Computed values

Crystal & Symmetry & Theory & Heat of formation [eV per atom] \\
\hline
ScCo2In & Pmma & DFT-r2SCAN & -0.3 \\
Ti$_{2}$NiAl$_{4}$Si & Pmmm & DFT-PBEsol & -0.5 \\
Cd2AsP & P21/c & DFT-HSE06 & -0.1 \\
Ga$_{2}$As$_{2}$H$_{2}$ICl & P3m1 & HSE06+D3 & -0.4 \\
NaMgScTeSe$_{2}$ & Imm2 & DFT-r2SCAN & -1.5 \\
Fe$_{2}$Cr$_{3}$O$_{12}$ & R$\bar{3}$ & r2SCAN+U & -1.6 \\
ScHfZrN$_{3}$ & Imm2 & DFT-r2SCAN & -2.1 \\
CaPt$_{2}$O$_{4}$ & P4$_{2}$/mmc & DFT-PBEsol & -1.3 \\
kesterite-type Cu$_{2}$ZnGeTe$_{4}$ & - & DFT-r2SCAN & -0.2 \\
Be$_{6}$Al$_{4}$Si$_{8}$C$_{11}$N$_{4}$ & P3m1 & r2SCAN+rVV10 & -0.6 \\
Ca$_{3}$Sc$_{4}$O$_{8}$ & R$\bar{3}$m & DFT-r2SCAN & -3.4 \\
La3Ni2O7 & Cmcm & r2SCAN+U & -2.8 \\
Sr$_{5}$CaPb$_{2}$O$_{8}$ & I$\bar{4}$2m & DFT-r2SCAN & -2.5 \\
Cu$_{5}$NiGa$_{2}$S$_{8}$ & Imm2 & DFT-r2SCAN & -0.5 \\
BaMg$_{2}$N$_{2}$ & P$\bar{3}$m1 & DFT-HSE06 & -0.6 \\
Cs$_{2}$Zn$_{3}$Te$_{4}$ & Ibam & DFT-r2SCAN & -0.9 \\